potassium terbium thulium sulfide (K$_2$TbTmS$_4$) in #10
functional: r²SCAN+rVV10
atomic volume: 25.1 Å3/atom

LiRaLaTeO$_6$ in #216
functional: r2SCAN
atomic volume: 13.2 Å3/atom

intermetallic Sc$_3$PtGa$_2$Al$_3$ in #189
functional: r2SCAN
atomic volume: 17.6 Å3/atom

GeP$_2$ in #55
functional: r²SCAN+rVV10
atomic volume: 21.2 Å3/atom

gallium niobium telluride (GaNb$_2$Te$_4$) in #12
functional: r²SCAN+rVV10
atomic volume: 26.2 Å3/atom

RhCuGe2 in Pmc21
functional: r2SCAN
atomic volume: 14.9 Å3/atom

rubidium chromium chloride (Rb$_3$CrCl$_7$) in #127
functional: r²SCAN+U+rVV10
atomic volume: 28.1 Å3/atom

intermetallic La$_3$Rh$_2$CuIn$_3$ in #189
functional: r2SCAN
atomic volume: 23.1 Å3/atom

francium potassium cerium fluoride (Fr$_2$KCeF$_6$) in #225
functional: r²SCAN+U
atomic volume: 22.9 Å3/atom

strontium copper vanadium selenide (SrCuVSe$_3$) in #11
functional: r2SCAN
atomic volume: 22.1 Å3/atom

intermetallic Nb$_{14}$WFe in #123
functional: r2SCAN
atomic volume: 17.4 Å3/atom

intermetallic Y$_8$RhPt$_5$ in #82
functional: r2SCAN
atomic volume: 23.5 Å3/atom

SrCuMg(PO$_4$)$_2$ in #2
functional: r²SCAN+U
atomic volume: 11.6 Å3/atom

intermetallic Hf$_3$Pd$_{12}$Ag in #123
functional: r2SCAN
atomic volume: 15.7 Å3/atom

intermetallic CaPd$_9$Bi$_2$ in #123
functional: r2SCAN
atomic volume: 17.1 Å3/atom

Zr4Ru5In in P4/mmm
functional: r2SCAN
atomic volume: 17.2 Å3/atom

Hf$_5$Ge$_2$Si$_2$ in #64
functional: r2SCAN
atomic volume: 18.5 Å3/atom

Ca8RhBi2 in C2/m
functional: r2SCAN
atomic volume: 32.3 Å3/atom

Na3TiCl7 in Cm
functional: r²SCAN+rVV10
atomic volume: 23.7 Å3/atom

intermetallic Y$_4$MgZn$_5$ in #123
functional: r2SCAN
atomic volume: 21.6 Å3/atom

Tl2RaS2 in R-3m
functional: r²SCAN+rVV10
atomic volume: 32.0 Å3/atom

La2Al in P-62m
functional: r2SCAN
atomic volume: 32.2 Å3/atom

Sn$_5$AsTe$_4$ in #139
functional: r²SCAN+rVV10
atomic volume: 29.9 Å3/atom

chromium niobium oxide (CrNb$_2$O$_6$) in #15
functional: r²SCAN+U
atomic volume: 13.1 Å3/atom